Simulation summary

Compound & Space group & Case & Theory & (+1/0) donor level above the valence band [eV] & (+1/0) donor level below the conduction band [eV] & (0/-1) acceptor level above the valence band [eV] & (0/-1) acceptor level below the conduction band [eV] \\
\hline
monoclinic RbTaO$_3$ & C2/m & molybdenum on the tantalum site, on the 4i (0.26, 0, 0.7) site & HSE & 2.98 & 2.15 & 4.14 & 0.99 \\